First-principles data

With GGA-PBEsol, we obtain for the Va_Au× defect in Mn₂AuC in P6₃/mmc, no. 194 (relative to the pure elements, supercell of 32 atoms) a ΔE_f of 1.69 eV.
With GGA-PBEsol, we obtain for YAgPb₂S₄ in P2/m, no. 10 (remark: doubtful) a ⟨ε_∞⟩ of 11.59 and a long-wavelength index of refraction (isotropic average) of 3.404.
With HSE, we obtain for TiSnTe4 in Cmc21 (remark: doubtful: it includes the strain energy of another functional's geometry) a formation energy per atom of -0.47 eV atom⁻¹.
With GGA-PBEsol, we obtain for the (11-20) surface of Mn4NiAuN2 in P-6m2 (4.2 Å film) (remark: doubtful) a net spin moment of 1.12 μ_B/atom.